First-principles data

compound	space group	theory	remark	result
Ag2 Ga1 Lu1 Se4	I-4	r²SCAN	-	hole effective mass (harmonic mean over directions) 2.110 mₑ
Hg3 Pb1 Se3 Te1	Cm	TASK	doubtful	hole effective mass (harmonic mean over directions) 1.397 mₑ
Al2 Ca1 Mg2 Se6	P1	PBEsol	-	hole effective mass (harmonic mean over directions) 1.435 mₑ; VRH shear modulus G 11.53 GPa; aggregate Young's modulus Y (VRH) 30.82 GPa; ω_max(Γ) of the simulation cell 376.3 1/cm; Voigt-Reuss-Hill Poisson ratio ν_VRH 0.337; isotropic aggregate V_P 3.724 km s⁻¹
CdMgZnS3	Cc	r2SCAN+D3(BJ)-ATM	-	hole effective mass (harmonic mean over directions) 0.496 mₑ
Ca2 O6 Sc1 Ta1	P4/mmm	PBEsol	doubtful	hole effective mass (harmonic mean over directions) 0.748 mₑ
Ag1 Co1 S1 Se1	Cm	MVS	-	hole effective mass (harmonic mean over directions) 1.658 mₑ
Ga1 In2 N6 Sc3	P3m1	vdW-DF-C09	-	hole effective mass (harmonic mean over directions) 0.688 mₑ
Ba2 Mg2 O2 Se1 Te1	P3m1	SOGGA	-	hole effective mass (harmonic mean over directions) 0.477 mₑ
Cs1 Rh1 Se2	R3m	PBEsol	-	hole effective mass (harmonic mean over directions) 1.075 mₑ; VRH shear modulus G 30.07 GPa; aggregate Young's modulus Y (VRH) 77.03 GPa; elastic tensor component C11 110.4 GPa; elastic tensor component C12 43.41 GPa
SnPb2SSe2	P-3m1	optB88-vdW	doubtful	hole effective mass (harmonic mean over directions) 0.118 mₑ
O8 Ta1 V1 Zn3	Cmc21	r²SCAN	-	hole effective mass (harmonic mean over directions) 1.833 mₑ; ω_max(Γ) of the simulation cell 883.1 1/cm; enthalpy of mixing ΔH_mix from the Cmce end members Zn3V2O8 and Zn3Ta2O8 -0.869 meV/atom
Ag1 Ba2 O4 Sc1	P4/mmm	r²SCAN	-	hole effective mass (harmonic mean over directions) 0.920 mₑ
As1 Cu6 N1	Fm-3m	BLYP	doubtful	hole effective mass (harmonic mean over directions) 1.688 mₑ
Ga1 I1 O6 Sn1	P312	r2SCAN+rVV10	-	hole effective mass (harmonic mean over directions) 0.514 mₑ
As3 B3 Ga1 P1	Cm	LAK	-	hole effective mass (harmonic mean over directions) 0.245 mₑ
RbBrF2	P63/mmc	r²SCAN	-	hole effective mass (harmonic mean over directions) 2.864 mₑ
Li6OTe2	P-3m1	r²SCAN	-	hole effective mass (harmonic mean over directions) 0.473 mₑ
BaTiWO6	P312	MS1	-	hole effective mass (harmonic mean over directions) 1.112 mₑ
As1 In4 P3	P3m1	r²SCAN	-	hole effective mass (harmonic mean over directions) 0.161 mₑ
Mg3 Se4 Zn1	R-3m	LDA	-	hole effective mass (harmonic mean over directions) 0.540 mₑ
As2 Ba2 Mg1	Cmc21	r²SCAN	-	hole effective mass (harmonic mean over directions) 0.459 mₑ
BeGeN2	I-42d	GLLB-SC	-	hole effective mass (harmonic mean over directions) 0.567 mₑ
Al1 C1 Lu1 O1	R-3m	LDA	-	hole effective mass (harmonic mean over directions) 0.400 mₑ
In1 N4 Sc1 Y2	Pmmm	r²SCAN	-	hole effective mass (harmonic mean over directions) 0.437 mₑ
Ag1 Cs2 I1	P4/mmm	r²SCAN	-	hole effective mass (harmonic mean over directions) 0.384 mₑ
As6 Ga5 In1	P31m	r²SCAN	-	hole effective mass (harmonic mean over directions) 0.121 mₑ
NaSc2NbO6	R3	r²SCAN	-	hole effective mass (harmonic mean over directions) 2.505 mₑ; ω_max(Γ) of the simulation cell 711.7 1/cm
Ba2 Pt1 Se1	P4/mmm	r²SCAN	-	hole effective mass (harmonic mean over directions) 0.350 mₑ
Cl1 I2 Sc1	C2/m	rev-vdW-DF2	-	hole effective mass (harmonic mean over directions) 0.808 mₑ
O6 Pb1 Sc2 Sn1	R3	r²SCAN	-	hole effective mass (harmonic mean over directions) 2.713 mₑ
MgTiIrTl	F-43m	SCAN+rVV10	-	hole effective mass (harmonic mean over directions) 0.580 mₑ
Al1 Ca3 Ga2 Nb1 O14 Si2	C2	r2SCAN+D3(BJ)	doubtful	hole effective mass (harmonic mean over directions) 3.518 mₑ